r2SCAN+D3(BJ) run on AgNCO (space group P2_1/m), nanosheet, layer number N = 1 finished: hole mass (harmonic mean over directions) = 1.052 m_e
r²SCAN run on PbSnGe6Se6Te2 (space group Pm) finished: hole mass (harmonic mean over directions) = 0.380 m_e, energy of mixing from SnGe3Se3Te and PbGe3Se3Te in the R3m structure = -0.890 meV/atom
rMS-RPBEl run on Al2Sc3As3Se3 (space group Pmm2) finished: hole mass (harmonic mean over directions) = 1.380 m_e, energy of mixing from Al5As3Se3 and Sc5As3Se3 in the Pmm2 structure = 12.99 meV/atom
r²SCAN run on In5P2As3 (space group C2) finished: hole mass (harmonic mean over directions) = 0.083 m_e
r²SCAN run on Al2Sr3As4 (space group C2/m) finished: hole mass (harmonic mean over directions) = 0.478 m_e
r²SCAN run on VBaAsO6 (space group P312) finished: hole mass (harmonic mean over directions) = 2.061 m_e
LDA run on As2S2Se (space group P2_1/c), nanosheet, layer number N = 1 finished: hole mass (harmonic mean over directions) = 1.165 m_e
HLE16 run on cesium hexafluoroiodate(V) (space group R-3) (remark: doubtful) finished: hole mass (harmonic mean over directions) = 8.473 m_e
r²SCAN run on Ca4H3F5 (space group Pm) (remark: doubtful) finished: hole mass (harmonic mean over directions) = 2.824 m_e
LDA run on ZnPb3STe3 (space group Amm2) finished: hole mass (harmonic mean over directions) = 0.162 m_e
PBEsol run on HgMg2Zn2SeTe4 (space group Cm) (remark: doubtful: the gap is so narrow that the bands may be inverted) finished: hole mass (harmonic mean over directions) = 0.154 m_e
vdW-DF2 run on AsSe2 (space group C2/m), nanosheet, layer number N = 1 finished: hole mass (harmonic mean over directions) = 0.251 m_e